dilithium selenide [No. 71], neutral interstitial F atom, under +0.5% of biaxial strain in the (110) plane, 24-atom cell; DFT (r2SCAN); net spin magnetic moment per cell 1 μB; maximum atom-resolved spin moment 0.307 μB
GaAl5N6 [No. 8], neutral missing Al atom (site 5 of 5), 36-atom cell; PBE+D3(BJ); net spin magnetic moment per cell 3 μB; maximum atom-resolved spin moment 0.442 μB
rutile nickelous fluoride [No. 136], Au dopant on a Ni site, 1 in 8; BLYP (remark: not the ground state); net spin magnetic moment per cell 13 μB; maximum atom-resolved spin moment 1.708 μB
RbMnSb [P4/nmm], neutral H interstitial, under -1.5% of biaxial strain in the (001) plane (on the ordered crystal's own axes), 24-atom cell; DFT-PBEsol; net spin magnetic moment per cell 1 μB
ordered Ge1.5Si1.5N4 [No. 146], neutral missing N atom (next to 1 Ge and 2 Si), 28-atom cell; DFT (LDA); net spin magnetic moment per cell 1 μB; maximum atom-resolved spin moment 0.181 μB
Mg4SeTe3 [P-4m2], Cl substituting for Se, 1 in 4; DFT (r2SCAN) (remark: doubtful); net spin magnetic moment per cell 0.172 μB; maximum atom-resolved spin moment 0.005 μB
Sc2CSe [No. 160], neutral missing Sc atom (7-fold site), 28-atom cell; DFT (r2SCAN); net spin magnetic moment per cell 3 μB; maximum atom-resolved spin moment 0.829 μB
ordered WS0.5Se1.5 [No. 156], neutral S antisite on the W site (next to 3 S and 3 Se), 24-atom cell; DFT-PBE (remark: doubtful); net spin magnetic moment per cell 0.498 μB; maximum atom-resolved spin moment 0.082 μB
K5Te3 [No. 87], neutral missing K atom (15-fold site), 32-atom cell; DFT (r2SCAN); net spin magnetic moment per cell 0.992 μB; maximum atom-resolved spin moment 0.116 μB
Sb2SSeI2 [Pmn21], Si substituting for Sb (5-fold site), 1 in 8; PBE+D3; net spin magnetic moment per cell 1 μB; maximum atom-resolved spin moment 0.199 μB
VS2O8 [No. 146], N dopant on an O site (site 8 of 8), 1 in 24; DFT (r2SCAN); net spin magnetic moment per cell 2 μB; maximum atom-resolved spin moment 0.829 μB
tungstia [No. 123], neutral missing W atom, under -0.5% of biaxial strain in the (001) plane, 32-atom cell; DFT-PBE (remark: doubtful: the moment doesn't fit the electron count, so bands are partly filled on this k-mesh); net spin magnetic moment per cell 5.146 μB; maximum atom-resolved spin moment 1.197 μB
MoSe2, P substituting for Se in a sheet, 7.14% P; DFT-PBE; net spin magnetic moment per cell 1 μB; maximum atom-resolved spin moment 0.439 μB
Sb2SeTe2, Bi substituting for Se in a sheet, under +1.2% of biaxial strain in its plane, 1 in 7; DFT-PBE (remark: doubtful); net spin magnetic moment per cell 0.499 μB; maximum atom-resolved spin moment 0.070 μB
La2GaAlO6 [R-3], Zn substituting for Ga, 1 in 4; DFT-PBE; net spin magnetic moment per cell 0.996 μB; maximum atom-resolved spin moment 0.079 μB
wurtzite boron nitride, Zn dopant on a B site, 1 in 18; PBE+D3 (remark: doubtful); net spin magnetic moment per cell 0.393 μB; maximum atom-resolved spin moment 0.056 μB
wurtzite carborundum, neutral interstitial Li atom, 36-atom cell; DFT (r2SCAN) (remark: doubtful); net spin magnetic moment per cell 0.432 μB; maximum atom-resolved spin moment 0.005 μB
ZrBeSi [No. 194], neutral missing Si atom, 24-atom cell; DFT-PBE (remark: doubtful: a missing or small moment may come from starting with too little spin, or none); net spin magnetic moment per cell 0.000 μB; maximum atom-resolved spin moment 0.000 μB
rock-salt TlBr [Fm-3m], neutral H interstitial, 32-atom cell; DFT (r2SCAN); net spin magnetic moment per cell 1 μB; maximum atom-resolved spin moment 0.746 μB
Ge2N2O [No. 8], neutral missing N atom, 30-atom cell; DFT-PBE; net spin magnetic moment per cell 1 μB; maximum atom-resolved spin moment 0.110 μB
manganous sulfide [No. 166], P dopant on a S site, 1 in 14; DFT-PBE (remark: doubtful); net spin magnetic moment per cell 0.001 μB; maximum atom-resolved spin moment 4.356 μB
MgMn2O4 [I41/a], N substituting for O, 6.25% N; DFT (r2SCAN) (remark: not the ground state); net spin magnetic moment per cell 31 μB; maximum atom-resolved spin moment 3.770 μB
dilithium oxide [No. 166], Cd dopant on a Li site, under +1.6% of biaxial strain in the (111) plane, 1 in 16; DFT-PBE (remark: doubtful: the moment doesn't fit the electron count, so bands are partly filled on this k-mesh); net spin magnetic moment per cell 0.531 μB; maximum atom-resolved spin moment 0.076 μB
alpha-quartz GeO2 [P3221], N substituting for O, 5.56% N; DFT-PBEsol; net spin magnetic moment per cell 1 μB